PBEsol at r²SCAN's lattice gives N on O's site next to interstitial H in wurtzite ZnO (P63mc) (charge 0, Cs symmetry, local vibrational mode: the 2nd highest of 3, a bend or wag of H across its bond to N) an ω_harm of 801 cm-1.